Calculated properties

MoPt2SiGe2 (Pmc21) | mBEEF | average DOS within approximately ±0.4 eV of the Fermi level: 0.235 states/eV per atom
Pd5HgAs (P4/mmm), neutral Hg-on-Pd antisite (11-fold site), 28-atom cell | HSE | average DOS within approximately ±0.4 eV of the Fermi level: 0.212 states/eV per atom
MgHf₁₂Al₃ (P4/mmm, tetragonal) | r²SCAN+D3(BJ) | average DOS within approximately ±0.4 eV of the Fermi level: 0.754 states/eV per atom
rutile VO2 (P42/mnm) | vdW-DF-cx | average DOS within approximately ±0.4 eV of the Fermi level: 0.546 states/eV per atom | spin polarization near the Fermi level: 77.88 % | highest spin moment of any atom: 0.994 μ_B
HfZr₂MoC₄ (R3m, rhombohedral), Hf_Zr⁰ defect (site 1 of 2), 32-atom cell | GGA-PBEsol | average DOS within approximately ±0.4 eV of the Fermi level: 0.259 states/eV per atom
La₂Pt₃InGa₄ (P4̄m2, tetragonal), In_La⁰ defect, 30-atom cell | r²SCAN | average DOS within approximately ±0.4 eV of the Fermi level: 0.484 states/eV per atom
Ba4O3 (R-3m) | HSE | average DOS within approximately ±0.4 eV of the Fermi level: 0.328 states/eV per atom
Mg2YAg (Cmcm), Sc substituting for Y, 1 in 8 | HISS | average DOS within approximately ±0.4 eV of the Fermi level: 0.500 states/eV per atom
Sc₅RhAu₄ (P4/mmm, tetragonal), Sc_Au⁰ defect (8-fold site), 40-atom cell | r²SCAN | average DOS within approximately ±0.4 eV of the Fermi level: 0.720 states/eV per atom
Ti2In5 (P4/mbm) | BLYP | average DOS within approximately ±0.4 eV of the Fermi level: 0.692 states/eV per atom
Ta₇Mo (P1̄, triclinic) | HSE12s | average DOS within approximately ±0.4 eV of the Fermi level: 1.019 states/eV per atom
Ru₅Pt₃ (Cmm2, orthorhombic), V_Ru⁰ defect (next to 5 Pt and 7 Ru), 32-atom cell | HSE | average DOS within approximately ±0.4 eV of the Fermi level: 0.869 states/eV per atom
La6SbTe3S2 (C2/m) | GGA-PBEsol | average DOS within approximately ±0.4 eV of the Fermi level: 0.535 states/eV per atom | modulus of rigidity (Hill average): 32.68 GPa | Hill-averaged Young's modulus: 84.31 GPa | VRH Poisson's ratio: 0.290 | polycrystalline longitudinal sound velocity: 4.128 km/s | shear sound speed (polycrystalline): 2.246 km/s
Ti₈C₅ (R3̄m, rhombohedral), Zr_Ti defect (4-fold site), 3.12% Zr | HSE | average DOS within approximately ±0.4 eV of the Fermi level: 0.333 states/eV per atom
Pd8AuZn2 (Immm), Cd substituting for Zn, 1 in 6 | HSE | average DOS within approximately ±0.4 eV of the Fermi level: 0.620 states/eV per atom
Fe₁₁Si₅ (Pm3̄m, cubic), Cu_Si defect (site 2 of 3), 1 in 10 | r²SCAN+rVV10 | average DOS within approximately ±0.4 eV of the Fermi level: 0.713 states/eV per atom | highest spin moment of any atom: 2.725 μ_B